Formula & Symmetry & Functional & Result \\
\hline
LaIr & Pnma & r²SCAN & Fermi-level density of states 0.29 per eV per atom \\
Zr2AuGa3 & Cm & r²SCAN & elastic constant C$_{44}$ 86.4 GPa; elastic constant C$_{55}$ 60.1 GPa; elastic constant C$_{66}$ 77.2 GPa; elastic constant C$_{15}$ -3.3 GPa; elastic constant C$_{25}$ 13.5 GPa; elastic constant C$_{35}$ -5.2 GPa \\